First-principles data

LAK on r2SCAN geometries predicts that an O atom (bonded to 2 Ga and 1 Zn at 1.89 to 1.98 Å) in amorphous InGaZnO4 of low density (4.75 g/cm³) (defect-free, quenched sample 2) (remark: such values missed their lab check; a learned potential made the glass) has a ¹⁷O C_Q of -4.29 MHz.